Calculations on the (010) surface plane of CuScSrTe3 [P21/m] (10.5 Å slab) with optB88-vdW yield an E_vac − E_CBM of 3.95 eV. With DFT-LDA, we obtain for Ru-site Co (Co(Ru)) in RuMo3 [Pm-3n] (dopant: Co, 25%) a D(E) averaged from about 0.4 eV below to about 0.4 eV above EF of 1.141 states/eV per atom, a net spin magnetisation per cell of 0.001 μ_B and a maximum spin magnetic moment on a single atom of 0.000 μ_B. With HSE, we obtain for Nb-site Mn (Mn(Nb)) in cubic NbBaO3 (dopant: Mn, 12.5%) (remark: doubtful) a net spin magnetisation per cell of 3.986 μ_B. Calculations on the (110) surface plane of In2ZnLa3 [P4/mmm] (8.0 Å slab) with r²SCAN yield a D(E) averaged from about 0.2 eV below to about 0.2 eV above EF of 1.185 states/eV per atom. Calculations on the neutral Rb vacancy (V(Rb)) in Cd4RbP2As [R-3m] (32-atom supercell) with HSE yield a theoretical width of the largest electronic gap close to EF of 0.540 eV and a theoretical gap between the highest occupied and lowest unoccupied levels of 0.000 eV. With OFR2, we obtain for Mn-site Cd (Cd(Mn)) in BiMnO4 [Cmmm] (substituted fraction x = 1/4) (remark: doubtful: it includes the strain energy of another functional's geometry) an energy of substitution of 2.70 eV. Calculations on the (110) surface plane of CoIrGe2 [Fm-3m] (8.5 Å slab) with PBEsol+DMFT yield a largest paramagnetic-state d-shell local moment at long times of 0.637 μ_B, a largest equal-time local magnetic moment of any d shell of 1.531 μ_B and a mass enhancement m*/m of 1.847. With PBEsol+D3, we obtain for the neutral Tl self-interstitial (Tl(i)) in TlAgNa2F6 [R3] (30-atom supercell) (remark: doubtful) a net spin magnetisation per cell of 0.024 μ_B and a maximum spin magnetic moment on a single atom of 0.007 μ_B. Calculations on a neutral Ag-on-Pd antisite defect (Ag(Pd)) (12-fold site) in Ag2Pd5Te [I4mm] (32-atom supercell) with r²SCAN yield an average outward displacement of the defect's nearest neighbors of 0.020 Å and a max. displacement of host atoms of 0.231 Å. With OFR2, we obtain for the neutral Se self-interstitial (Se(i)) in Pt2TiTa2Se10 [P1] (30-atom supercell, elemental reference states) (remark: doubtful: it includes the strain energy of another functional's geometry) a formation energy E_f of 1.67 eV. Calculations on the (100) surface plane of NiPt5GeSi2 [I-4m2] (5.8 Å slab) with HSE (remark: doubtful: it includes the strain energy of another functional's geometry) yield an E_surf of 1.47 J/m². With GGA-PBEsol, we obtain for the (11-20) surface plane of Al2GdSi2 [P-3m1] (8.3 Å slab) a magnetization M of 1.43 Bohr magnetons per atom. Calculations on AlYN2 [Pna21] with HSE yield a unit-cell parameter a of 5.959 Å, a b of 6.993 Å and a unit-cell edge length c of 5.237 Å. Calculations on ordered Cd0.5Hg0.5Se0.25Te0.75 [Pmm2] with HSE yield a theoretical width of the largest electronic gap close to EF of 0.627 eV and a theoretical gap between the highest occupied and lowest unoccupied levels of 0.627 eV. With HSE, we obtain for Ag-site Pd (Pd(Ag)) in AgY4La [P4/mmm] (substituted fraction x = 1/4) a D(E) averaged from about 0.4 eV below to about 0.4 eV above EF of 1.195 states/eV per atom. Calculations on a neutral Co-on-Al antisite defect (Co(Al)) in AlNiCoFe [F-43m] (32-atom supercell, elemental reference states) with GGA-PBEsol yield a formation energy E_f of 1.51 eV. Calculations on the (11-20) surface of In4NP3 [P3m1] (6.0 Å film) with r²SCAN yield a theoretical bandgap energy of 1.09 eV. Calculations on SnGa2CaO6 [R-3] with GGA-PBEsol yield an E_form of -2.12 eV per atom. With DFT-LDA, we obtain for the (010) surface plane of ZrKSe2F [P21/m] (5.7 Å slab) a theoretical bandgap energy of 0.60 eV. With MACE-MPA-0 (machine-learned potential), we obtain for Tl-site In (In(Tl)) in TlKO2 [R-3m] (substituted fraction x = 1/13) an energy of substitution of -2.15 eV. With PBEsol+SOC, we obtain for the (100) surface plane of AlZnFe2 [I-4m2] (3.6 Å slab) a theoretical bandgap energy of 0.00 eV. Calculations on a neutral O interstitial in Hf5ZrN5 [C2/m] (44-atom cell, from the pure elements) with AM05 (remark: doubtful: it includes the strain energy of another functional's geometry) yield a formation energy E_f of -4.31 eV. With HSE, we obtain for Fe substituting for Ru in Ti3MoRu2 [P4/mmm] (1 in 8) a D(E) averaged from about 0.4 eV below to about 0.4 eV above EF of 0.541 states/eV per atom. Calculations on AlZn2AgLa4 [R-3m] with GGA-PBEsol yield a C33 of 104.1 GPa, a C44 of 19.95 GPa, a polycrystalline Poisson's ratio ν (Hill average) of 0.312, a vL (polycrystal) of 3.591 km/s, an aggregate shear-wave velocity VS of 1.876 km/s and a Debye temperature from elastic wave velocities of 211.4 K. With r²SCAN+rVV10, we obtain for Rh4CuNiAl6 [C2/m] an energy of mixing ΔE_mix (reference states: Rh2CuAl3 and Rh2NiAl3, both in space group Cmmm) of 1.765 meV per atom. Calculations on the (110) surface of Ni2AuCu [P4mm] (3.8 Å film) with HSE (remark: doubtful) yield a work function of 4.77 eV. Calculations on AlAuTi [I4mm] with r²SCAN yield an atomic volume of 16.2 A^3/atom. With HISS, we obtain for a (10-10)-oriented film of Na3Ba3As2Bi (roughly 7 angstroms thick, using the ordered phase's crystallographic axes, outermost barium atoms replaced by calcium) an E_vac − E_CBM of 2.54 eV. Calculations on the (100) surface of Sc2Cu2Sn [P4/mbm] (10.6 Å film) with r²SCAN (remark: doubtful) yield a D(E) averaged from about 0.2 eV below to about 0.2 eV above EF of 0.715 states/eV per atom. Calculations on Zr6SiSb2 [P31m] with r²SCAN yield a unit-cell parameter a of 7.562 Å and a unit-cell edge length c of 3.951 Å. With HSE, we obtain for TlKMg2Cs2Te4 [Cm] an E_form of -1.01 eV per atom. With HSE, we obtain for MgPd2In [P4/mmm] (remark: doubtful: it includes the strain energy of another functional's geometry) an energy of mixing ΔE_mix (reference states: Pd3In and Mg3In, both in space group Pm-3m) of -403.5 meV per atom.